Calculated properties

With r2SCAN, we obtain for the (001) Th₂N₂Te surface (I4/mmm, No. 139) (terminated by a half layer of Te over Th) a calculated surface band gap of 1.72 eV.
With r2SCAN+rVV10, we obtain for the (010) surface of YMgInTe3 (Cmcm) (ending in In over 2 Te) a calculated surface band gap of 1.33 eV.
Calculations on the (001) surface of Ca2FeN2 (C2/m) (ending in Ca over N) with r2SCAN yield a calculated surface band gap of 0.22 eV.
With r2SCAN+rVV10, we obtain for the (201̄) monoclinic GaTe surface (C2/m, No. 12) (terminated by Te over Te and Te) a calculated surface band gap of 1.31 eV.
With r2SCAN+rVV10, we obtain for the (001) Ba₂ZnS₃ surface (Pnma, No. 62) (terminated by Ba over S) a calculated surface band gap of 2.28 eV.
With r2SCAN, we obtain for the (100) surface of Gd2GeO5 (P21/c) (ending in 2 O over Gd) a calculated surface band gap of 4.23 eV.
With r2SCAN, we obtain for the (101) BaMg₂P₂ surface (I4/mmm, No. 139) (terminated by P over Mg) a calculated surface band gap of 1.06 eV.
Calculations on the (010) Ti₃SnO₈ surface (Immm, No. 71) (terminated by 2 O over Ti₃SnO₄) with r2SCAN yield a calculated surface band gap of 2.21 eV.
With r2SCAN, we obtain for the (102) chalcopyrite AgGaS₂ surface (I4̄2d, No. 122) (terminated by S over Ag₂Ga₂S₂) a calculated surface band gap of 1.28 eV.
With r2SCAN, we obtain for the (001) BaAg₂SiS₄ surface (I222, No. 23) (terminated by Ag over 2 S) a calculated surface band gap of 1.37 eV.
Calculations on the (010) Ag₅SiO₄ surface (Pnnm, No. 58) (terminated by O over 2 O) with r2SCAN yield a calculated surface band gap of 0.57 eV.
Calculations on the (001) surface of LaAuSe2 (Pbcm) (ending in half a plane of AuSe over LaSe) with r2SCAN+rVV10 yield a calculated surface band gap of 1.35 eV.
Calculations on the (100) Ba₃In₂O₅F₂ surface (I4/mmm, No. 139) (terminated by Ba₃In₂O₅F₂ over Ba₃In₂O₅F₂) with r2SCAN yield a calculated surface band gap of 1.39 eV.
Calculations on the (112) BaTe₂ surface (I4/mcm, No. 140) (terminated by a half layer of Ba₂Te₂ over Te) with r2SCAN+rVV10 yield a calculated surface band gap of 0.73 eV.
Calculations on the (103) Ba₃Lu₂O₆ surface (I4/mmm, No. 139) (terminated by Ba over 2 O) with r2SCAN yield a calculated surface band gap of 1.76 eV.
Calculations on the (010) surface of litidionite (KNaCuSi₄O₁₀) (terminated by O over O) with r2SCAN yield a calculated surface band gap of 0.70 eV.
Calculations on the (001) C₂₀H₂₈N₈Na₂NiO₆ surface (P1̄, No. 2) (terminated by N (out of CN) over a half layer of H, C (out of CN), a half layer of H, C, N (out of CN), a half layer of H, H, C, N, C (out of CN) and H) with r2SCAN+rVV10 yield a calculated surface band gap of 2.88 eV.
Calculations on the (101̄0) alpha-quartz SiO₂ surface (P3₂21, No. 154) (terminated by Si over O) with r2SCAN yield a calculated surface band gap of 4.42 eV.
Calculations on the (201) BaPd₂S₄ surface (P2₁/m, No. 11) (terminated by S (out of 3 S) over S, 2 S (out of 3 S) and BaPd) with r2SCAN yield a calculated surface band gap of 0.57 eV.
Calculations on the (101) C₂₀H₃₂CdN₄O₆S₂ surface (P1̄, No. 2) (terminated by O (out of OH₂S) over H, H (out of CH₃), CH₂ (out of CH₃), H₂S (out of OH₂S) and N) with r2SCAN+rVV10 yield a calculated surface band gap of 3.08 eV.
Calculations on the (0001) Ba₃MnNb₂O₉ surface (P3̄m1, No. 164) (terminated by a half layer of Mn over Ba) with r2SCAN+U yield a calculated surface band gap of 1.25 eV.
With r2SCAN, we obtain for the (010) H-type La₂Si₂O₇ surface (terminated by a half layer of O over O) a calculated surface band gap of 4.72 eV.
Calculations on the (010) surface of Rb2Mn(SO4)2·6H2O (P21/c) (ending in O over H) with r2SCAN+U yield a calculated surface band gap of 4.06 eV.
With r2SCAN, we obtain for the (001) Ca₂(O₂)F₂ surface (C2/m, No. 12) (terminated by F over Ca) a calculated surface band gap of 4.23 eV.
Calculations on the (001) surface of Sr₂CuO₂(CO₃) (I4/m, No. 87) (terminated by a half layer of O over a half layer of O₄C₄, a half layer of O and Sr) with r2SCAN yield a calculated surface band gap of 0.33 eV.
With r2SCAN+rVV10, we obtain for the (001) ZrSe₃ surface (P2₁/m, No. 11) (terminated by 2 Se over Zr) a calculated surface band gap of 0.61 eV.
With r2SCAN, we obtain for the (110) surface of spinel MgGa2O4 (Fd-3m) (ending in half a plane of Ga over O) a calculated surface band gap of 3.26 eV.
With r2SCAN, we obtain for the (213̄0) ScF₃ surface (P6/mmm, No. 191) (terminated by a half layer of ScF over F) a calculated surface band gap of 6.24 eV.
With r2SCAN+rVV10, we obtain for the (101̄1) Sr₂CaBi₂ surface (P3̄m1, No. 164) (terminated by Sr over Bi) a calculated surface band gap of 0.53 eV.
With r2SCAN, we obtain for the (102) chalcopyrite CuGaS₂ surface (I4̄2d, No. 122) (terminated by CuGaS₂ over CuGaS₂) a calculated surface band gap of 1.08 eV.
Calculations on the (100) PbAl₂O₄ surface (Ama2, No. 40) (terminated by a half layer of PbO over AlO) with r2SCAN yield a calculated surface band gap of 3.80 eV.
With r2SCAN, we obtain for the (201̄) Ba₂Pd(AsO₄)₂ surface (C2/m, No. 12) (terminated by Ba over O) a calculated surface band gap of 1.81 eV.